First-principles data

crystal	experiment	functional	calculated band gap E<sub>g</sub> [eV]
fcc Pd	band gap 0 eV (a metal, no gap)	rev-vdW-DF2	0.00